Simulation summary

Mg in place of Hf at the 180° domain wall on (100) in polar orthorhombic (Pca21) HfO2, with the tetragonal pattern kept and the polar layers in register, charge -2, defect at (0, 0, 0) of the non-polar parent's cell, one defect per 51 Å² of wall by HSE06 on r2SCAN+rVV10 geometries (remark: not checked against measurements; uncorrected for its images' field, which can attract the wall) -> size of its energy difference between the two domains 0.007 eV
vacancy on the O sublattice at the 180° ferroelectric domain wall on (010) in polar orthorhombic (Pca2₁) Hf₀.₅Zr₀.₅O₂, with the tetragonal pattern kept and the polar layers in register, cations ordered in planes that alternate along c, at -1% biaxial strain across the polar axis, charge 0, defect at (0.25, 0.75, 0.25) of the non-polar parent's cell, 3-fold O site, one defect per 53 Å² of wall by r2SCAN+rVV10 (remark: not checked against measurements) -> size of its energy difference between the two domains 0.033 eV